Computed values

[LDA] Ga6PAs4Sb (space group Pmm2), Te substituting for As (site 3 of 4), 1 in 8 (remark: doubtful: it includes the strain energy of another functional's geometry): ΔE_sub = 0.89 eV
[r2SCAN] hcp Co, Ga substitutional, 1/36 substitution: ΔE_sub = -0.15 eV
[PBEsol] Hf2TiPt2Ni2As4 (space group #6), Pd replacing Ni (9-fold site), 1/6 substitution: ΔE_sub = 0.16 eV
[PET-MAD-S 1.6 (machine-learned potential)] In3Ga3As2Sb4 (space group #25), Cd replacing Ga (site 1 of 3), 1/6 substitution: ΔE_sub = 0.56 eV
[MS2] Pt2Ge (space group P31m), Cu substituting for Ge (site 1 of 2), 1 in 9 (remark: doubtful: it includes the strain energy of another functional's geometry): ΔE_sub = 1.63 eV
[PBEsol] BaSr3Sb2O (space group I4mm), Cl substituting for O, 1 in 5: ΔE_sub = 2.66 eV
[LDA] MgMnSn (space group P4/nmm), Zn substituting for Mg, 1 in 8 (remark: doubtful: it includes the strain energy of another functional's geometry): ΔE_sub = 0.39 eV
[HSE06] Sc5Ge3 (space group #193), Zr replacing Sc (8-fold site), 1/20 substitution (remark: doubtful: it includes the strain energy of another functional's geometry): ΔE_sub = 0.28 eV
[r2SCAN] ordered AlAs0.6Sb0.4 (space group #8), Te replacing As (site 1 of 2), 1/15 substitution (remark: doubtful): ΔE_sub = 1.22 eV
[AM05] face-centered cubic Rh, Sn substitutional, 1/27 substitution (remark: doubtful: it includes the strain energy of another functional's geometry): ΔE_sub = -0.44 eV
[rev-vdW-DF2] ordered Cd0.25Zn0.75S0.75Te0.25 (space group #156), In replacing Cd (next to 1 S and 3 Te), 1/6 substitution (remark: doubtful: it includes the strain energy of another functional's geometry): ΔE_sub = 0.77 eV
[r2SCAN] MgSnN2 (space group #33), vanadium replacing Sn, 1/8 substitution: ΔE_sub = -2.00 eV
[PET-MAD-S 1.6 (machine-learned potential)] In2Ga2BAs5 (space group #8), Te replacing As (site 2 of 5), 1/15 substitution: ΔE_sub = 0.41 eV
[PET-OMat-S (machine-learned potential)] ZrMo2VS8 (space group Imm2), W substituting for Mo, 1 in 4 (remark: doubtful: it includes the strain energy of another functional's geometry): ΔE_sub = 0.19 eV
[optB88-vdW] SrMg2Sn2 (space group #67), Al replacing Sn (4-fold site), 1/12 substitution (remark: doubtful: it includes the strain energy of another functional's geometry): ΔE_sub = 0.09 eV
[PET-MAD-S 1.6 (machine-learned potential)] A15 V3Sb, As replacing Sb, 1/8 substitution: ΔE_sub = -0.93 eV
[mBEEF] fluorite-type CoSi2 (space group Fm-3m), Cr substituting for Co, 1 in 8 (remark: doubtful: it includes the strain energy of another functional's geometry): ΔE_sub = 2.41 eV
[PET-OMat-S (machine-learned potential)] rhombohedral perovskite LaCuO3, Hf replacing Cu, 1/8 substitution: ΔE_sub = -8.32 eV
[r2SCAN] YbCdGe (space group #157), Hg replacing Cd, 1/9 substitution: ΔE_sub = 0.12 eV
[r²SCAN-L] TiCoPdGa (space group F-43m), Hg substituting for Ga, 1 in 8 (remark: doubtful: it includes the strain energy of another functional's geometry): ΔE_sub = 1.55 eV
[r2SCAN] MgFe6P4 (space group #187), O replacing P (6-fold site), 1/12 substitution (remark: doubtful: the cells may be in different spin or electronic states, so their differences needn't come from the stated change): ΔE_sub = -3.29 eV
[r²SCAN+D3(BJ)] alpha-P3N5 (space group #15), Se replacing N (site 2 of 3), 1/20 substitution: ΔE_sub = 4.98 eV
[PET-OMAD-S (machine-learned potential)] BaPdGa6 (space group P4/mmm), Cu substituting for Pd, 1 in 4: ΔE_sub = 1.19 eV
[MACE-MPA-0 (machine-learned potential)] TaIrCu4 (space group #216), Ag replacing Cu, 1/16 substitution: ΔE_sub = 1.33 eV